DFT results

Compound & System & Theory & Remark & Result \\
\hline
the aqueous cleavage of the Ge-Ge bond of GeH2(GeH3)-GeH3 (a cluster model of germanium) by water & 3 further explicit waters, in pure water, an alternative to the lowest path found, direct path with no adduct & ωB97M-V/C-PCM//B3LYP-D4 & this method missed its lab check; the vibrations don't confirm a saddle; ωB97M-V's barriers for Ge and SiGe are far above those from measured etch rates & Gibbs free energy of activation ΔG‡ at 25 °C for the greatest climb from the reactants or any previously reached minimum 193.3 kJ mol⁻¹ \\
the aqueous cleavage of the Si-C bond of Si(OH)3-CH2SiH3 (a cluster model of SiC or SiCO) by water & 2 further explicit waters, in pure water, an alternative to the lowest path found, associative path & PBE0-D3(BJ)/SMD//B3LYP-D4 & this method missed its lab check & Gibbs free energy of activation ΔG‡ at 25 °C for the greatest climb from the reactants or any previously reached minimum 183.2 kJ mol⁻¹ \\
the aqueous cleavage of the Si-N bond of Si(NH2)3-NH2 (a cluster model of silicon nitride) by HF2⁻ & 3 further explicit waters, etchant at 1 mol/L, associative path & r²SCAN-D4/SMD//B3LYP-D4 & this method missed its lab check; ωB97M-V's Si-N barriers are far below those from measured etch rates & Gibbs free energy of activation ΔG‡ at 25 °C for the greatest climb from the reactants or any previously reached minimum 25.8 kJ mol⁻¹; per-bond log10 TST rate (rate in s⁻¹) for 1 M etchant at T = 25 °C 8.3 \\
neutral In–P bond hydrolysis in In(OH)$_2$(H$_2$O)–PH$_2$ (InP cluster model) in water & 1 further explicit water, in pure water, hydrolysis & DLPNO-CCSD(T)/CBS//B3LYP-D4 plus ωB97M-V/SMD solvation & this method missed its lab check; the metal has fewer neighbors than in many solids, so may react far more easily than its film; the metal may hold too few waters; ωB97M-V's barriers on metals are below measured ones & Gibbs free energy of activation ΔG‡ at 25 °C for the greatest climb from the reactants or any previously reached minimum 103.9 kJ mol⁻¹; base-10 logarithm of the per-bond Eyring rate (s⁻¹) in neat water at 25 °C -5.4 \\